Calculated properties

When Ca2Au3ZnGa4 (space group P-4m2) is calculated with DFT (r2SCAN), the bare conduction-electron plasma energy E_p is 6.07 eV, the lowest bare plasma energy over all polarisations is 5.46 eV, the lowest plasmon energy ħω_pl is 11.89 eV, the plasmonic quality factor −ε_1/ε_2 at 633 nm is 0.40, the α_s (opaque sample) is 30 % and the light transmittance τ_v of a 10 nm layer is 27 %.

When AlMg₂NaS₄ (space group I-42m) is calculated with DFT (r2SCAN), the electron density-of-states effective mass is 0.30 mₑ, the effective DOS N_c (T = 300 K) is 4e+18 cm^-3, the energy distance from the lowest conduction band to the next is 0.15 eV, the effective mass (holes) is 3.1 mₑ, the m_h* (DOS) is 7.7 mₑ and the effective density of states in the valence band at 300 K is 5.4e+20 cm^-3.

When RbTl2MnI6 (space group P1) is calculated with r2SCAN+U+rVV10, the absolute value of the spin moment μ_S at the Mn site (SOC included) is 4.53 μ_B and the total spin mag. moment incl. SO coupling is 4.11 μB per formula unit.

We ran DFT (r2SCAN) on ZrPt4In (space group Cmcm) and found that its average QTAIM charge of Zr is 1.94 e, its average QTAIM charge of Pt is -0.71 e and its average QTAIM charge of In is 0.90 e.

When RuMg₃Y₄ (space group P4/mmm) is calculated with DFT (r2SCAN), the DOS at E_F is 0.72 per eV per atom.

When Mo₆BaTe₈ (space group R-3) is calculated with r2SCAN+rVV10, the lightness in the CIE L*a*b* color space is 70, the a* coordinate in CIELAB color space is -1, the CIE b* is -3 and the colour coordinate C* (CIELAB) is 3.

We ran hybrid DFT (HSE06) on Ru₄KO₈ (space group I4/m) and found that its calculated energy gap is 0.00 eV.

When SnAg₂YS₄ (space group I-4m2) is calculated with DFT (r2SCAN), the avg. Bader vol. (Ag) is 19.1 Å3, the avg. Bader vol. (Y) is 14.2 Å3, the avg. Bader vol. (Sn) is 18.2 Å3 and the avg. Bader vol. (S) is 24.9 Å3.